First-principles data

Calculations on tetragonal La₂Th₂O₇ (P-4m2) with DFT (r2SCAN) yield a total magnetic moment per atom of 0.00 μB per atom.